DFT results

At the HSE06 on r2SCAN geometries level, an O atom (bonded to 3 Ga at 1.85 to 1.99 Å) in amorphous InGaZnO4 (defect-free, quenched sample 2) (remark: such values missed their lab check; a learned potential made the glass) shows a ¹⁷O quadrupole coupling constant (C_Q) of -2.96 MHz.